[r2SCAN meta-GGA] ruthenium metal (Ru) [Fm-3m], isotropic in-plane tensile strain, (100) orientation, out-of-plane lattice spacing optimized (remark: run without spin, though a magnetic state lies lower at the highest stress): strain energy (at 0.8% biaxial strain) = 2.5 meV/atom, strain energy (at 2% biaxial strain) = 15.9 meV/atom, strain energy (at 4% biaxial strain) = 62.2 meV/atom